interstitial H in non-crystalline In-Ga oxide of metal ratio In:Ga = 2:1 was studied in DD-PBE0 (remark: a learned potential made the glass; not checked against measurements; leaves out levels buried in the valence band; some of its traps are shallow in r2SCAN, and may ionise in a larger cell), where its standard deviation over sites of the filled Kohn-Sham defect level (charge -1, as a hydroxyl beside two trapped electrons) equals 0.43 eV.
Within r2SCAN-D4//ωB97X-D3(BJ), the gas-phase dissociative ionization e⁻ + PCl2(NCO) → PCl2⁺ + NCO + 2 e⁻ (remark: not checked against measurements) is found to have a thermochemical threshold energy at 0 K of 12.11 eV.
Within HSE06 on r2SCAN geometries, a Zn atom (bonded to 4 O; 3.81 Å from the defect) at interstitial H (charge -1; as H on metal; nearest metals Zn at 1.6 Å, In at 2.5 Å, Zn at 2.7 Å, Zn at 3.0 Å and In at 3.1 Å) in amorphous InGaZnO4 with a low mass density of 4.75 g cm⁻³ (remark: such values missed their lab check; a learned potential made the glass; usually not the lowest form at this charge; includes a lasting rearrangement of the glass) is found to have a quadrupole coupling C_Q of ⁶⁷Zn of -18.6 MHz.
Within r2SCAN+rVV10, MoCl5 adsorbed on (-111) facet of monoclinic HfO2 bearing 2.3 terminal and 6.9 bridging chlorine atoms per square nanometer (cell footprint 1.31 nm²) (remark: includes the strain of a crowded layer) is found to have a change in the cell's dipole moment on adsorption (positive if its positive end points outward) of -0.33 e Å, a zero-point correction to the adsorption energy of 0.02 eV and a harmonic entropy of adsorption (250 °C, 1 bar) of -177 J/(mol K).
Within HISS + one-dimensional multiphonon theory with HSE06 coupling, interstitial Ir in β-Si3N4 (P63/m) (net spin 0 μB at charge +3 and 1 μB at charge +2) (remark: the carrier changes its orbital on the way; the repulsion is overstated; such values missed their lab check badly, and real capture can be far faster) is found to have a direct multiphonon capture cross-section at 300 K (hole capture at charge +2) of 1.1e-23 cm².
polar orthorhombic (Pca21) ZrO2 with Ti on 6.25% of the cation sites ((001) film at -2% biaxial strain, one quasi-random Zr30Ti2O64 cell) was studied in r2SCAN+rVV10, where its mean Bader charge of Ti equals 2.36 e, its mean Bader charge of Zr equals 2.69 e and its mean Bader charge of O equals -1.33 e.
Mo(110) with 25% of its top-layer atoms replaced by Sb was studied in r2SCAN+rVV10 (remark: the added element's arrangement is assumed), where its work function equals 4.4 eV.
gaseous GeMe2Cl2 (name: dichlorodimethylgermane) was studied in ωB97X-D3(BJ), where its Hirshfeld charge on the Ge atom equals 0.43 e, its Hirshfeld charge on each methyl ligand equals -0.04 e and its Hirshfeld charge on each Cl atom equals -0.17 e.
Within DFT-HSE06, N on O's site in rutile GeO2 (P42/mnm) (charge 0, spin 1/2, about C2v symmetry, nucleus: O with 3 Ge at 1.88 to 1.92 Å, 2.69 Å from the atom with the most spin, mean of 4 alike) is found to have a net p spin on the atom (in its PAW sphere) of 0.014 electrons.
Within r2SCAN+rVV10, the reaction [C2H5O]* + Hf(NMe2)4 → NMe2* + [C2H5O]Hf(NMe2)3 (Hf(NMe2)4 = tetrakis(dimethylamido)hafnium) at a full inhibitor layer of ethanol (bound by EtOH → C2H5O* + ½ H2; 6.7 per nm²) on bare W(110) (1.48 nm² cell) (remark: not checked against measurements; the separated products may be too high) is found to have a reaction energy (from the separated reactants to the separated products) of 0.94 eV.
Within DFT-r2SCAN, PdBaSi (No. 198) (relaxed using the r2SCAN functional) is found to have a product ρλ of resistivity and mean free path (constant mean free path) of 46.2 ×10⁻¹⁶ Ω m².
Within HSE06 + Boltzmann transport with a constant mean free path, CsCl-type AlRu (relaxed using the r2SCAN functional) (remark: the same calculation in r2SCAN missed its lab check) is found to have an apparent carrier density from the size of the mean Hall coefficient at 295 K of 3.94 ×10²² cm⁻³ and a Hall mobility at 295 K per nm of mean free path of 2.73 cm²/(V s).